Simulation summary

According to PET-MAD, KZnSb in P63/mmc (temperature: 300) has a lattice thermal conductivity (LTC) along the highest-LTC direction, MLFF-based BTE, 300 K of 4.75 W/mK, a LTC in the most thermally resistive direction at 300 K from the phonon Boltzmann equation with MLIP force constants of 1.20 W/mK, a ratio of maximum to minimum directional lattice thermal conductivity at 300 K from the Boltzmann transport equation with a machine learning interatomic potential of 3.96, an orientation-averaged phonon thermal conductivity at 300 K excluding phonon-isotope scattering (BTE with MLIP force constants) of 3.64 W/mK, a mean relative phonon linewidth at 300 K (BTE, machine-learning potential) of 1.7 % and a mean free path above which phonons carry half of the heat at 300 K (Boltzmann transport, machine-learned potential) of 23.8 nm. At the PET-OMAD level, sulvanite NbCu3Se4 in #215 (temperature: 300) shows a lattice thermal conductivity (LTC) along the highest-LTC direction, MLFF-based BTE, 300 K of 5.22 W/mK, a LTC in the most thermally resistive direction at 300 K from the phonon Boltzmann equation with MLIP force constants of 5.22 W/mK, a ratio of maximum to minimum directional lattice thermal conductivity at 300 K from the Boltzmann transport equation with a machine learning interatomic potential of 1.00, an orientation-averaged phonon thermal conductivity at 300 K excluding phonon-isotope scattering (BTE with MLIP force constants) of 5.28 W/mK, a mean relative phonon linewidth at 300 K (BTE, machine-learning potential) of 1.9 % and a mean free path above which phonons carry half of the heat at 300 K (Boltzmann transport, machine-learned potential) of 91.0 nm. According to Boltzmann equation in PET-MAD, on a structure that the potential relaxed and DFT didn't, rhombohedral WIn6O12 in #148 (temperature: 300) has a lattice thermal conductivity (LTC) along the highest-LTC direction, MLFF-based BTE, 300 K of 3.80 W/mK, a LTC in the most thermally resistive direction at 300 K from the phonon Boltzmann equation with MLIP force constants of 2.48 W/mK, a ratio of maximum to minimum directional lattice thermal conductivity at 300 K from the Boltzmann transport equation with a machine learning interatomic potential of 1.53, a mean relative phonon linewidth at 300 K (BTE, machine-learning potential) of 3.9 %, a τ_4ph⁻¹/τ_tot⁻¹ for heat-carrying phonons at T = 300 K (machine-learned potential, Boltzmann equation) of 7 % and a mean free path above which phonons carry half of the heat at 300 K (Boltzmann transport, machine-learned potential) of 16.3 nm. At the Boltzmann equation in PET-OMAD, on a structure that the potential relaxed and DFT didn't level, monoclinic OsBa2N4 in #11 (temperature: 300) shows a lattice thermal conductivity (LTC) along the highest-LTC direction, MLFF-based BTE, 300 K of 0.76 W/mK, a LTC in the most thermally resistive direction at 300 K from the phonon Boltzmann equation with MLIP force constants of 0.61 W/mK, a ratio of maximum to minimum directional lattice thermal conductivity at 300 K from the Boltzmann transport equation with a machine learning interatomic potential of 1.23, an orientation-averaged phonon thermal conductivity at 300 K excluding phonon-isotope scattering (BTE with MLIP force constants) of 0.71 W/mK, a τ_4ph⁻¹/τ_tot⁻¹ for heat-carrying phonons at T = 300 K (machine-learned potential, Boltzmann equation) of 20 % and a mean free path above which phonons carry half of the heat at 300 K (Boltzmann transport, machine-learned potential) of 4.1 nm.